{"compound": "unsupported (011) nanosheet comprising 8 cationic layers of orthorhombic Pca21-Hf₀.₅Zr₀.₅O₂", "system": "c polar axis, Hf and Zr ordered in alternate planes, -3% biaxial in-plane strain, 1 pairs of OH⁻ (positive face) and H⁺ (negative face) per 35 Å² cell", "method": "one-shot HSE06 on r2SCAN+rVV10 orbitals and geometries", "remark": "not checked against measurements; it may have no barrier to the lower form; only metastable", "surface energy σ (mean of both faces, relative to the equally strained crystal and free H2O at 0 K) [J/m²]": 1.03, "ΔE vs. unstrained bulk monoclinic (P21/c) plus isolated H₂O at 0 K [meV per cation]": 425.3}